## Lu2O5Ti(001) slab (space group Cmcm), slab thickness = 10.3 Å
SCAN+rVV10 results
computed smallest direct gap: 3.514 eV

## monocalcium aluminate(010) slab (space group P2_1/m), slab thickness = 7.5 Å
HSE results
computed smallest direct gap: 5.319 eV

## Hg2STe3Zn2(010) slab (space group Cm), slab thickness = 6.5 Å
HSE12 results
computed smallest direct gap: 2.442 eV

## CaTiF6 (space group Fm-3m)
r²SCAN results
computed smallest direct gap: 5.361 eV

## F3HMgRb2(100) slab (space group Immm), slab thickness = 10.1 Å
HISS+SOC results
computed smallest direct gap: 5.103 eV

## LiNaTe2Zn(11-20) slab (space group P3m1), slab thickness = 6.6 Å
LDA results
computed smallest direct gap: 1.727 eV

## Ga2AlAsTe3 (space group Cm), (010) surface, 10.2 Å film
HSE03 results
computed smallest direct gap: 1.228 eV

## Al5AsPSb3(010) slab (space group Imm2), slab thickness = 4.2 Å
HSE12 results
computed smallest direct gap: 1.988 eV

## SrSbO2Cl (space group P21/m)
HISS results
computed smallest direct gap: 5.171 eV

## Al2As2GaP (space group Imm2)
r²SCAN results
computed smallest direct gap: 2.089 eV

## GeO4Sn(100) slab (space group Pmmm), slab thickness = 7.6 Å
HSE03 results
computed smallest direct gap: 1.832 eV

## Sc2PAs (space group R-3m), (11-20) surface, 3.8 Å film
HSE results
computed smallest direct gap: 1.800 eV